r2SCAN (on a learned potential's structures, which DFT didn't relax again where its forces were small, with any size correction from that potential's own relaxations) gives calcium metavanadate in C2/m (remark: here with no correction for the supercell's size) a migration barrier for interstitial H in all three directions of 0.945 eV.